compound  system  theory  remark  reaction energy to the separated products [eV]  reaction energy, final state = products on the surface before desorption [eV]
otherwise clean Ge(001)-(2×1) surface  reaction H* + H* → H2(g) (recombinative desorption) at neighbouring atoms of two dimers in one row (Ge-H and Si-H), 2.56 nm² simulation cell  HSE06-D3(BJ)//r²SCAN+rVV10  not checked against measurements  1.30  1.33